Computed values

1. a-InGaZnO₄ cooled at a rate of 270 × 10¹² K/s, Ga atom (bonded to 4 O; 3.31 Å from the defect) at an O vacancy (charge 0; the missing O was bonded to 2 In and 2 Zn; nearest metals In at 1.4 Å, Zn at 2.0 Å, Zn at 2.0 Å, Zn at 3.3 Å and Ga at 3.3 Å): r2SCAN meta-GGA (remark: such values missed their lab check; a learned potential made the glass; the structure isn't a minimum in HSE06; includes a lasting rearrangement of the glass; the sign means little, as η is near 1) C_Q (e²qQ/h) of ⁷¹Ga -12.9 MHz, electric field gradient asymmetry parameter 0.94